Sc3InS6 (space group R3)
functional: MACE-MPA-0 (machine-learned potential)
lowest optical phonon at the zone centre (negative if imaginary): 81.87 cm⁻¹

HfAl₅ (space group Cmmm), uniaxially strained by +2% along [001], zero transverse strain
functional: DFT (PBEsol)
lowest optical phonon at the zone centre (negative if imaginary): 149.9 cm⁻¹

Sr₂CuO₃ (space group Immm), +2.4% equibiaxial strain in (001)
functional: HSE12
lowest optical phonon at the zone centre (negative if imaginary): 114.5 cm⁻¹

In₅AlN₆ (space group P31m)
functional: DFT (PBEsol)
lowest optical phonon at the zone centre (negative if imaginary): 92.54 cm⁻¹
mean lattice thermal conductivity at 300 K: 51.09 W/(m K)
lattice thermal conductivity across the c axis at 300 K: 48.74 W/(m K)
lattice thermal conductivity along the c axis at 300 K: 55.78 W/(m K)
mean lattice thermal conductivity at 300 K with a single isotope of each element: 51.41 W/(m K)

Cd3Cu2ZnO6 (space group C2)
functional: MACE-MPA-0 (machine-learned potential)
lowest optical phonon at the zone centre (negative if imaginary): 31.45 cm⁻¹

VMnGa (space group I4mm)
functional: HSE06 hybrid DFT
lowest optical phonon at the zone centre (negative if imaginary): 196.2 cm⁻¹

Ca₂PSb₂ (space group Immm)
functional: r2SCAN meta-GGA
lowest optical phonon at the zone centre (negative if imaginary): 69.86 cm⁻¹

Rb2LaAgI6 (space group P-3m1)
functional: PET-MAD-S 1.6 (machine-learned potential)
lowest optical phonon at the zone centre (negative if imaginary): 13.00 cm⁻¹

YCuP (space group P-6m2)
functional: HSE06 hybrid DFT
lowest optical phonon at the zone centre (negative if imaginary): 144.1 cm⁻¹

Pd2AgZn (space group P4/mmm)
functional: r2SCAN meta-GGA
lowest optical phonon at the zone centre (negative if imaginary): 108.3 cm⁻¹

Rb₂LuAgCl₆ (space group Fm-3m)
functional: CHGNet 0.3.0 (machine-learned potential)
lowest optical phonon at the zone centre (negative if imaginary): -38.97 cm⁻¹

MgHfSb (space group P4/nmm)
functional: HSE06 hybrid DFT
lowest optical phonon at the zone centre (negative if imaginary): 96.39 cm⁻¹